First-principles data

HSE06 run on RbCaCoCl5 (C2/c) finished: theoretical Eg (direct) = 4.77 eV
HSE06 run on pyrochlore Y₂Mn₂O₇ finished: theoretical Eg (direct) = 2.64 eV